Computed values

r2SCAN gives Co5Pt7 in Cm a maximum magnetic moment on an individual atom of 2.23 Bohr magnetons, a magnetic polarization J of 0.89 T, an absolute DOS spin polarization at EF of 42 % and an energy of the lowest non-ferromagnetic order relative to the ferromagnetic state of 20 meV per magnetic atom.
r2SCAN+rVV10 gives Sc3CoC4 in Immm a maximum magnetic moment on an individual atom of 0.55 Bohr magnetons, a magnetic polarization J of 0.00 T, an absolute DOS spin polarization at EF of 0.00 % and an energy of the lowest non-ferromagnetic order relative to the ferromagnetic state of -5 meV per magnetic atom.
HSE06 predicts that YCrGeO5 in Pbam has a maximum magnetic moment on an individual atom of 2.39 Bohr magnetons, a magnetic polarization J of 0.00 T and an energy of the lowest non-ferromagnetic order relative to the ferromagnetic state of -39 meV per magnetic atom.
r2SCAN predicts that Y3Pd(PO4)4 in P1 (remark: the magnetic order is undecided) has a maximum magnetic moment on an individual atom of 0.59 Bohr magnetons, a magnetic polarization J of 0.04 T and an energy of the lowest non-ferromagnetic order relative to the ferromagnetic state of 0.0 meV per magnetic atom.
r2SCAN predicts that Sc4V2O9 in P-3c1 (remark: the magnetic order is undecided) has a maximum magnetic moment on an individual atom of 1.48 Bohr magnetons and a magnetic polarization J of 0.28 T.
r2SCAN predicts that PuCoSi2 in P21/m has a maximum magnetic moment on an individual atom of 4.79 Bohr magnetons, a magnetic polarization J of 0.00 T, an absolute DOS spin polarization at EF of 0.00 % and an energy of the lowest non-ferromagnetic order relative to the ferromagnetic state of -48 meV per magnetic atom.
r2SCAN+rVV10 predicts that YMoO3 in Pnma has a maximum magnetic moment on an individual atom of 1.48 Bohr magnetons, a magnetic polarization J of 0.00 T and an energy of the lowest non-ferromagnetic order relative to the ferromagnetic state of -167 meV per magnetic atom.
r2SCAN+rVV10 gives Ca2DyRuO6 in C2/m (remark: 4f moments left out) a maximum magnetic moment on an individual atom of 1.60 Bohr magnetons, a magnetic polarization J of 0.00 T and an energy of the lowest non-ferromagnetic order relative to the ferromagnetic state of -32 meV per magnetic atom.
r2SCAN predicts that Ti7Ta8VC16 in P-1 (remark: the magnetic order is undecided) has a maximum magnetic moment on an individual atom of 0.63 Bohr magnetons, a magnetic polarization J of 0.00 T, an absolute DOS spin polarization at EF of 0.00 % and an energy of the lowest non-ferromagnetic order relative to the ferromagnetic state of -3 meV per magnetic atom.
HSEsol predicts that In2V2O7 in Cm has a maximum magnetic moment on an individual atom of 0.75 Bohr magnetons and a magnetic polarization J of 0.16 T.
r2SCAN0 predicts that Ca7Ag(O2)8 in P1 (remark: the magnetic order is undecided) has a maximum magnetic moment on an individual atom of 0.42 Bohr magnetons and a magnetic polarization J of 0.04 T.
r2SCAN gives Ag16Cu8PtP7Se32 in P1 a maximum magnetic moment on an individual atom of 0.15 Bohr magnetons, a magnetic polarization J of 0.00 T and an energy of the lowest non-ferromagnetic order relative to the ferromagnetic state of -6 meV per magnetic atom.